{"compound": "α-nickel(II) molybdate", "system": "Cr_{Ni} center (site 2 of 2), sublattice concentration 1/4", "method": "r2SCAN+rVV10", "total magnetic moment per cell [μ_B]": 8, "maximum local spin moment [μ_B]": 2.369}
{"compound": "V3MnGa2C2", "space_group": "P3m1, #156", "system": "H_{i}⁰ center, 32-atom supercell", "method": "r2SCAN+rVV10", "remark": "doubtful", "total magnetic moment per cell [μ_B]": 11.16}
{"compound": "ScTi2VO6", "space_group": "R3", "system": "neutral Ti vacancy (site 2 of 2), 40-atom cell", "method": "HSE03", "total magnetic moment per cell [μ_B]": 12, "maximum local spin moment [μ_B]": 2.114}
{"compound": "CrFeRh14", "space_group": "P4/mmm, #123", "system": "V_{Rh}⁰ center (site 2 of 5), 32-atom supercell", "method": "r2SCAN+rVV10", "remark": "doubtful", "total magnetic moment per cell [μ_B]": 8.46}
{"compound": "BeZn4S5", "space_group": "I-4m2", "system": "In substituting for Zn (site 2 of 2), 1 in 20", "method": "r2SCAN+D3(BJ)-ATM", "total magnetic moment per cell [μ_B]": 1, "maximum local spin moment [μ_B]": 0.247}
{"compound": "Ba3Au2Zn2As4", "space_group": "P-3m1, #164", "system": "Cd_{Au} center, sublattice concentration 1/6", "method": "hybrid DFT (HSE06)", "remark": "doubtful", "total magnetic moment per cell [μ_B]": 0.499, "maximum local spin moment [μ_B]": 0.041}
{"compound": "KAcCl4", "space_group": "P4/mmm", "system": "neutral Cl vacancy, 24-atom cell", "method": "DFT-PBEsol", "total magnetic moment per cell [μ_B]": 1, "maximum local spin moment [μ_B]": 0.073}
{"compound": "B4 magnesium selenide", "system": "Sb_{Se} center, sublattice concentration 1/24", "method": "r2SCAN+rVV10", "total magnetic moment per cell [μ_B]": 1, "maximum local spin moment [μ_B]": 0.347}
{"compound": "ordered W0.25Mo0.75Se1.5Te0.5", "space_group": "P-6m2, #187", "system": "P_{Te} center, sublattice concentration 1/6", "method": "rVV10", "remark": "doubtful: the moment doesn't fit the electron count, so bands are partly filled on this k-mesh", "total magnetic moment per cell [μ_B]": 0.806, "maximum local spin moment [μ_B]": 0.118}
{"compound": "Ruddlesden–Popper Ba3Sn2O7", "system": "vanadium substitutional on Sn, sublattice concentration 1/4", "method": "r2SCAN-L", "total magnetic moment per cell [μ_B]": 1, "maximum local spin moment [μ_B]": 0.946}
{"compound": "Na2TlFeO4", "space_group": "P2/m, #10", "system": "Al_{Tl} center, sublattice concentration 1/4", "method": "PBEsol+SOC", "total magnetic moment per cell [μ_B]": 0.008, "maximum local spin moment [μ_B]": 3.880, "largest orbital moment magnitude on any atom [μ_B]": 0.027}
{"compound": "copper(I) tetracyanoborate", "space_group": "P-43m, #215", "system": "Cd_{Cu} center, sublattice concentration 1/4", "method": "N12", "remark": "doubtful: the moment doesn't fit the electron count, so bands are partly filled on this k-mesh", "total magnetic moment per cell [μ_B]": 0.794, "maximum local spin moment [μ_B]": 0.031}